DFT results

DFT-PBEsol run on zinc-blende SnSb (remark: doubtful) finished: energy relative to the P6/mmm phase = 201.4 meV per atom
DFT-PBEsol run on GaB₂N₃ (space group Imm2, No. 44) finished: transverse sound velocity vt of the polycrystalline aggregate = 6.773 km/s, ΘD (elastic) = 1142 K
PET-MAD-S 1.6+D3(BJ) (machine-learned potential) run on LuAl₃O₆ (space group R3, No. 146), uniaxial strain ∥ [11̄00]: -1.6% finished: E_strain = 2.393 meV per atom, stress along the uniaxial loading direction (positive for tension) = -5.159 GPa
PBE+U run on Cr₂Si₂O₇ (space group C2/m, No. 12) finished: enthalpy of formation = -2.8 eV per atom